Within r2SCAN, a Ga atom (bonded to 4 O; 2.52 Å from the defect) at interstitial H (charge -1; as a hydroxyl; nearest metals Ga at 2.4 Å, Ga at 2.5 Å, Ga at 2.5 Å, Ga at 2.7 Å and Ga at 2.9 Å) in amorphous Ga-Zn-O with Ga:Zn = 5:1 (remark: such values missed their lab check; a learned potential made the glass; metals trap two of the electrons; includes a lasting rearrangement of the glass) is found to have a NQCC C_Q for Ga-71 of 22.4 MHz and an asymmetry ηQ of the quadrupole coupling tensor of 0.54.

Within optB88-vdW on rev-vdW-DF2 geometries, an ordered monolayer of the phosphonic acid C12H27O3P (R-PO(OH)2 → RPO3* + H2, R = dodecyl) on bare NiAl(110) (3.46 molecules per nm², 2 per cell) (remark: not checked against measurements; the molecules pull a cation off the surface, and may etch it) is found to have a monolayer formation energy per molecule from the uncoated substrate and the vapor (negative values favorable) of -4.47 eV.

the aqueous cleavage of the Si-O bond of Si(NH2)2(OH)-OSiH3 (a cluster model of silicon oxynitride) by water (helped by NH3) (3 further explicit waters, etchant at 1 mol/L, associative path) was studied in ωB97M-V/SMD//B3LYP-D4 (remark: this method missed its lab check; probably overstates the barrier, as another protonated group would leave first), where its gas-phase electronic contribution to ΔG‡ at 25 °C equals 37.4 kJ mol⁻¹, its ΔΔG‡_solv (continuum model, 25 °C) equals 21.0 kJ mol⁻¹, its zero-point vibrational energy (ZPVE) contribution to the Gibbs energy of activation at 25 °C equals 1.6 kJ mol⁻¹, its thermal enthalpy contribution to ΔG‡ at 25 °C equals -7.9 kJ mol⁻¹ and its −TΔS‡ at 25 °C equals 20.9 kJ mol⁻¹.

A defect pair of Y replacing Hf and N replacing O in monoclinic HfO2 (most stable configuration of each charge state) was studied in DD-r2SCAN (remark: not checked against measurements), where its E(4+/3+) - E_VBM equals 0.89 eV, its pressure derivative of the (+4/+3) level position above the valence-band maximum equals -18 meV/GPa and its pressure coefficient of the depth of the (+4/+3) charge transition level below the conduction band edge equals 26 meV/GPa.

dissociation of H from adsorbed SiH2OC(CH3)(CHC(CH3)(O)), leaving SiHOC(CH3)(CHC(CH3)(O))* with H* also adsorbed, at Pt(111) was studied in rev-vdW-DF2 (remark: this method missed its lab check; the saddle is mainly another motion than the bond's breaking), where its forward activation barrier from the adsorbed reactant equals 0.09 eV.

an α-In2Se3-type In2O3 monolayer (with sixfold metals and the middle anion centred (AbCaB), on the polar form's lattice) was studied in r2SCAN+rVV10 (remark: not checked against measurements; the polar form has no barrier to reversal), where its total-energy difference E − E(polar) equals -364.65 meV per 5-atom cell.

Within r2SCAN, a defect pair of S replacing N and Be replacing Ga in alpha-GaN (charge state 0) is found to have a 3-atom average of the N net atomic charge (Bader) at 2.2 Å from the defect center of -1.75 e, a 2-atom average of the Ga net atomic charge (Bader) at 2.8 Å from the defect center of 1.54 e, a Bader charge of one Ga atom 2.9 Å from the defect center of 1.55 e, a 4-atom average of the Ga net atomic charge (Bader) at 3.2 Å from the defect center of 1.61 e, a 2-atom average of the Ga net atomic charge (Bader) at 3.6 Å from the defect center of 1.61 e and a 2-atom average of the Ga net atomic charge (Bader) at 3.8 Å from the defect center of 1.61 e.

gaseous AlMe2Br (name: bromodimethylaluminium) was studied in G0W0@ωB97X-D3(BJ)//ωB97X-D3(BJ), where its binding energy of occupied level 1, counted from the highest, with levels of like energy grouped equals 10.2 eV.